According to r2SCAN on HSE06 geometries, Va_O-N_O in monoclinic zirconia (charge 0, spin 1/2, on the O site with 4 Zr at a mean 2.21 Å and the O site with 3 Zr at a mean 2.09 Å, about C1 symmetry, nucleus: Zr with 6 O at 2.04 to 2.27 Å, with the most spin) (remark: hardly checked against measurements for such a metal; the orbital term is left out, and may be large; the isotropic part lacks core polarization; in a test radical the isotropic part was over 25% off the all-electron value) has an axial hyperfine parameter b of ⁹¹Zr (defined by A∥ = a + 2b) of -13.8 MHz.